When a Ru atom (in a molecule with no bond to the surface; bonded to 10 C) of intact adsorbed Ru(EtCp)2 on Ru(0001) with one fcc-bound H atom per top-layer Ru atom (adsorbed at a surface density of 0.99 × 10¹⁴ per cm²) is calculated with r²SCAN ΔSCF on r²SCAN+rVV10 geometries (remark: not checked against measurements; less sure for a transition metal in a compound), the initial-state part of the Ru 3d5/2 shift (relative to Ru bonded to 10 C in gaseous Ru(EtCp)2, after adding the adsorbate-free surface's work function) is 0.58 eV.
We ran r²SCAN ΔSCF on r²SCAN+rVV10 geometries on a Ru atom (in O4Ru; bonded to 4 O) of reacted RuO4 (inserted into a surface bond) on Cl-terminated Ge(100)-(2×1) (one Cl per dimer atom) (adsorbed at a surface density of 0.78 × 10¹⁴ per cm²) (remark: not checked against measurements; other products may be lower; less sure for a transition metal in a compound) and found that its initial-state part of the Ru 3d5/2 shift (relative to Ru bonded to 4 O in gaseous RuO4) is -4.19 eV.